At the DFT (PBEsol) level, the band of the umbrella of NH3 bonded to Ga (3 modes per cell) on GaN(0001) with Ga on-top site coverages θ(NH2) = 0.75 and θ(NH3) = 0.25 (simulation cell of 1.0 nm²) (remark: not checked against measurements; the slab has an unscreened polarization field) shows an infrared intensity (per cell, field normal to the surface) of 95 km/mol.